amorphous In-Ga-Zn-O (In:Ga:Zn = 1:1:2), Zn atom (neighbours O at 1.94, 1.94 and 2.03 Å; H at 1.76 Å; nearest metal In at 3.08 Å; 1.76 Å from the defect) at an O vacancy holding two H (charge +2; as one H on metal and a hydroxyl; the missing O was bonded to 2 In and 2 Zn; nearest metals Zn at 1.9 Å, In at 2.2 Å, In at 2.5 Å, Zn at 2.6 Å and Ga at 3.3 Å) | r2SCAN ΔSCF (remark: not checked against measurements; a learned potential made the glass; without the cell's charged background, about 0.2 eV higher per unit of positive charge) | Zn 2p XPS binding energy shift vs. the mean over Zn atoms in the defect-free film 0.42 eV
amorphous In-Ga-Zn oxide (In:Ga:Zn = 2:1:2), Zn atom (neighbours O at 1.95, 1.97, 2.03 and 2.07 Å; nearest metal Zn at 2.88 Å; 2.66 Å from the defect) at interstitial H (charge +1; as a hydroxyl; nearest metals In at 2.6 Å, Zn at 2.7 Å, In at 2.7 Å, Ga at 2.7 Å and In at 3.0 Å) | HSE06 ΔSCF on r2SCAN geometries (remark: not checked against measurements; a learned potential made the glass; without the cell's charged background, about 0.2 eV higher per unit of positive charge) | Zn 2p XPS binding energy shift vs. the mean over Zn atoms in the defect-free film 0.64 eV
amorphous In-Zn oxide (In:Zn = 1:2), metal with a share of the trapped electrons at an O vacancy holding one H (charge -1; with two electrons trapped on metals) | LAK ΔSCF on r2SCAN geometries (remark: not checked against measurements; a learned potential made the glass; without the cell's charged background, about 0.2 eV higher per unit of positive charge; most sites may ionize in a larger cell; some sites include a lasting rearrangement of the glass; most sites are probably less stable than at charge +1) | Zn 2p CLS (min. of 19 Zn sites, site BE minus average Zn BE in the defect-free film) -0.58 eV | Zn 2p core-level shift (CLS) from the mean Zn 2p BE of the defect-free film, maximum across the 19 sites that are Zn 0.78 eV | Zn 2p ⟨ΔEb⟩ over the 4 sites with bonds to 2 O (zero at the mean Zn binding energy of the film without defects) 0.01 eV | Zn 2p ⟨ΔEb⟩ over the 15 sites with bonds to 3 O (zero at the mean Zn binding energy of the film without defects) -0.07 eV
amorphous In-Ga-Zn-O (In:Ga:Zn = 2:3:1), Zn atom (neighbours O at 2.01, 2.10, 2.11, 2.14 and 2.19 Å; nearest metal Zn at 3.01 Å), non-defective cell, melt-quench realization 3 | r2SCAN ΔSCF (remark: not checked against measurements; a learned potential made the glass) | Zn 2p XPS binding energy shift vs. the mean over Zn atoms in the defect-free film 0.14 eV